Calculated properties

With LDA, we obtain for wurtzite AlN with Zn on 16.7% of the cation sites and Hf on 16.7% of the cation sites ((0001) film at -2% biaxial strain, one quasi-random Al32Zn8Hf8N48 cell, single domain) (remark: not checked against measurements) an elastic constant C11 of 334 GPa, an elastic constant C12 of 164 GPa, an elastic constant C13 of 134 GPa, an elastic constant C33 of 305 GPa and an elastic constant C44 of 79 GPa. With r2SCAN, we obtain for Pca2₁ ZrO₂ with 3.12% Ba on cation sites, compensated by vacancies on 1.56% of O sites ((001) film at +1% biaxial strain, one quasi-random Zr31BaO63 cell, single domain, axis 1 the long one and 3 along the polarization as counted from fluorite) (remark: not checked against measurements) an elastic constant C11 of 273 GPa, an elastic constant C22 of 339 GPa, an elastic constant C33 of 342 GPa, an elastic constant C23 of 107 GPa, an elastic constant C13 of 77 GPa and an elastic constant C12 of 90 GPa. Calculations on polar orthorhombic (Pca21) HfO2 with Nb on 6.25% of the cation sites and N on 3.12% of the anion sites (stress-free, one quasi-random Hf30Nb2O62N2 cell, single domain, axis 1 the long one and 3 along the polarization as counted from fluorite) with r2SCAN (remark: not checked against measurements) yield an elastic constant C11 of 370 GPa, an elastic constant C22 of 413 GPa, an elastic constant C33 of 414 GPa, an elastic constant C23 of 133 GPa, an elastic constant C13 of 105 GPa and an elastic constant C12 of 136 GPa. Calculations on polar orthorhombic (Pca21) HfO₂ with Sc on 3.12% of the cation sites and H on 1.56% of the anion sites (stress-free, one quasi-random Hf31ScO63H cell, single domain, axis 1 the long one and 3 along the polarization as counted from fluorite) with r²SCAN+rVV10 (remark: not checked against measurements) yield an elastic constant C11 of 408 GPa, an elastic constant C22 of 412 GPa, an elastic constant C33 of 405 GPa, an elastic constant C23 of 133 GPa, an elastic constant C13 of 119 GPa and an elastic constant C12 of 156 GPa. Calculations on Pca2₁ Hf₀.₅Zr₀.₅O₂ with 12.5% Lu on cation sites, compensated by vacancies on 3.12% of O sites (stress-free, one quasi-random Hf14Zr14Lu4O62 cell, single domain, axis 1 the long one and 3 along the polarization as counted from fluorite) with PBEsol (remark: not checked against measurements) yield an elastic constant C11 of 329 GPa, an elastic constant C22 of 372 GPa, an elastic constant C33 of 377 GPa, an elastic constant C23 of 130 GPa, an elastic constant C13 of 114 GPa and an elastic constant C12 of 141 GPa. With r²SCAN+rVV10, we obtain for polar orthorhombic (Pca21) Hf0.5Zr0.5O2 with Al on 6.25% of the cation sites and Ta on 6.25% of the cation sites ((001) film at -2% biaxial strain, one quasi-random Hf14Zr14Al2Ta2O64 cell, single domain, axis 1 the long one and 3 along the polarization as counted from fluorite) (remark: not checked against measurements) an elastic constant C11 of 442 GPa, an elastic constant C22 of 400 GPa, an elastic constant C33 of 410 GPa, an elastic constant C23 of 151 GPa, an elastic constant C13 of 132 GPa and an elastic constant C12 of 189 GPa. With PBEsol, we obtain for Pca2₁ Hf₀.₅Zr₀.₅O₂ with 18.8% Tm on cation sites, compensated by vacancies on 4.69% of O sites (stress-free, one quasi-random Hf13Zr13Tm6O61 cell, single domain, axis 1 the long one and 3 along the polarization as counted from fluorite) (remark: not checked against measurements; the polar phase is strongly distorted) an elastic constant C11 of 341 GPa, an elastic constant C22 of 373 GPa, an elastic constant C33 of 373 GPa, an elastic constant C23 of 133 GPa, an elastic constant C13 of 118 GPa and an elastic constant C12 of 135 GPa. With r²SCAN+rVV10, we obtain for wurtzite-type AlN with gallium substituted on 16.7% of the cation sites (stress-free, one quasi-random Al40Ga8N48 cell, single domain) (remark: not checked against measurements) an elastic constant C11 of 400 GPa, an elastic constant C12 of 140 GPa, an elastic constant C13 of 105 GPa, an elastic constant C33 of 394 GPa and an elastic constant C44 of 117 GPa. Calculations on Pca2₁ Hf₀.₅Zr₀.₅O₂ with 3.12% Sr on cation sites, compensated by vacancies on 1.56% of O sites ((111) film at 0% biaxial strain, one quasi-random Zr16Hf15SrO63 cell, single domain, axis 1 the long one and 3 along the polarization as counted from fluorite) with r2SCAN (remark: not checked against measurements) yield an elastic constant C11 of 354 GPa, an elastic constant C22 of 378 GPa, an elastic constant C33 of 377 GPa, an elastic constant C23 of 123 GPa, an elastic constant C13 of 106 GPa and an elastic constant C12 of 136 GPa. Calculations on polar orthorhombic (Pca21) ZrO2 with Sn on 3.12% of the cation sites and uncompensated vacancies on 3.12% of the O sites (stress-free, one quasi-random Zr31SnO62 cell, single domain, axis 1 the long one and 3 along the polarization as counted from fluorite) with PBEsol (remark: not checked against measurements) yield an elastic constant C11 of 336 GPa, an elastic constant C22 of 341 GPa, an elastic constant C33 of 332 GPa, an elastic constant C23 of 114 GPa, an elastic constant C13 of 102 GPa and an elastic constant C12 of 131 GPa. Calculations on wurtzite Al₀.₇₅Sc₀.₂₅N:O with 6.25% anion-site substitution and 2.08% of cation sites vacant for charge compensation ((0001) film at -3% biaxial strain, one quasi-random Al35Sc12N45O3 cell, single domain) with r²SCAN+rVV10 (remark: not checked against measurements) yield an elastic constant C11 of 348 GPa, an elastic constant C12 of 174 GPa, an elastic constant C13 of 128 GPa, an elastic constant C33 of 326 GPa and an elastic constant C44 of 80 GPa. With PBEsol, we obtain for Pca2_1 Hf₀.₅Zr₀.₅O₂:(Y,Sc) with 3.12% Y and 3.12% Sc on the cation sublattice and 1.56% charge-compensating V_O on the O sublattice (stress-free, one quasi-random Hf15Zr15YScO63 cell, single domain, axis 1 the long one and 3 along the polarization as counted from fluorite) (remark: not checked against measurements) an elastic constant C11 of 363 GPa, an elastic constant C22 of 375 GPa, an elastic constant C33 of 372 GPa, an elastic constant C23 of 128 GPa, an elastic constant C13 of 116 GPa and an elastic constant C12 of 147 GPa.